Calculated properties

According to HSEsol, the Bi$_{\mathrm{Nb}}$ defect (site 1 of 2) in Nb$_{2}$GeO$_{6}$ [Cc] (25% Bi) has a theoretical largest energy gap near the Fermi level of 1.394 eV and a theoretical HOMO-LUMO energy gap ΔE$_{HL}$ of 1.394 eV.

At the mBEEF level, the Na$_{\mathrm{Mg}}$ defect in VMgO$_{3}$ [Cmcm] (1 in 6) (remark: doubtful: it includes the strain energy of another functional's geometry) shows a substitution energy of 2.22 eV.

At the PET-MAD-S 1.6 (machine-learned potential) level, Ti$_{4}$Sb$_{4}$Te$_{3}$Se [C2] shows a G$_{VRH}$ of 39.51 GPa, a Young's modulus (Voigt–Reuss–Hill average) of 100.5 GPa, a largest normal-mode wavenumber at the simulation cell's Brillouin-zone center of 275.5 cm-1, a ΔE$_{mix}$ vs. Immm TiSbTe and Immm TiSbSe of 8.947 meV/atom, a Poisson's ratio (Voigt–Reuss–Hill average) of 0.272 and a polycrystalline longitudinal elastic wave velocity v$_{l}$ of 4.289 km s⁻¹.

According to SevenNet-0+D3(BJ) (machine-learned potential), the V$_{\mathrm{P}}^{×}$ defect (next to 1 Al and 3 Ga) in Al$_{2}$GaP$_{3}$ [P3m1] (24-atom cell, from the pure elements) has a defect formation enthalpy ΔH$_{f}$ of 2.96 eV.